Calculated properties

[PBEsol] Sc2HfPd3Ge3 in Amm2, orthorhombic, point defect V_Ge⁰ (next to 2 Hf, 3 Pd and 4 Sc), simulation box of 36 atoms: near-Fermi-level density of states (DOS, window half-width ≈ 0.4 eV) = 0.571 states/eV per atom
[PBEsol] WSi5C5N in P1, triclinic, near configuration: near-Fermi-level density of states (DOS, window half-width ≈ 0.4 eV) = 0.433 states/eV per atom
[MACE-MPA-0 (machine-learned potential)] InAl5P2Bi3As in P1, triclinic: alloy formation enthalpy from the Cm parent compounds InAl5P2Bi4 and InAl5P2As4 = 17.98 meV atom⁻¹
[r²SCAN+D3(BJ)] V2Se3SH2 in Pm: energy at which optical absorption first reaches 10 per micrometre = 1.955 eV, reflectivity R(λ = 589 nm) = 48.99 %, n(589 nm) = 5.481, imaginary refractive index (589 nm) = 0.987, n(193 nm) = 1.042, imaginary refractive index (193 nm) = 1.779
[r2SCAN] CaNi4Sb2 in I4/mcm, tetragonal, (101) face, 13.5 Å thin film: ⟨d_NN⟩ = 2.519 Å, geometric slab thickness excluding atomic radii = 12.48 Å, shortest interatomic contact = 2.333 Å
[r²SCAN+SOC] BaMgAuZn in R3m, rhombohedral: near-Fermi-level density of states (DOS, window half-width ≈ 0.4 eV) = 0.552 states/eV per atom
[r2SCAN] VIrCuGa, (110) thin film, ~10 Å thick: workfunction = 4.66 eV
[r2SCAN] Li2MgI4 in Cmmm, orthorhombic, point defect V_I⁰ (5-fold site), 42 atoms per supercell, pure elements as reference: defect formation energy = 3.73 eV
[PBEsol] MgGa2Al2 in I4/mmm, tetragonal, (100) face, 8.2 Å thin film (remark: doubtful): near-Fermi-level density of states (DOS, window half-width ≈ 0.2 eV) = 0.373 states/eV per atom
[MACE-MPA-0 (machine-learned potential)] CoAgCu5 in R3m, rhombohedral: formation energy = 0.13 eV atom⁻¹
[r2SCAN] Y2PtSi in P21/m, monoclinic, (001) face, 21.9 Å thin film: near-Fermi-level density of states (DOS, window half-width ≈ 0.2 eV) = 0.346 states/eV per atom
[r2SCAN] Mo3Rh in Pm-3n, cubic: near-Fermi-level density of states (DOS, window half-width ≈ 0.4 eV) = 1.134 states/eV per atom
[vdW-DF-cx] Rh3CuAl2 in P4/mmm, neutral Rh vacancy (8-fold site), 24-atom cell, from the pure elements (remark: doubtful: it includes the strain energy of another functional's geometry): defect formation energy = 1.60 eV
[HSE06] Pb2Ti4O9F2 in C2/m, monoclinic, point defect V_F⁰, 34 atoms per supercell, pure elements as reference (remark: doubtful: it includes the strain energy of another functional's geometry): defect formation energy = 5.26 eV
[WC] Sr3Al2SnO9 in P-3m1: computed E_gap = 0.00 eV
[PBEsol] BaLa2Co in P-3m1, trigonal, (11-20) face, 8.1 Å thin film: surface energy σ = 0.77 J m-2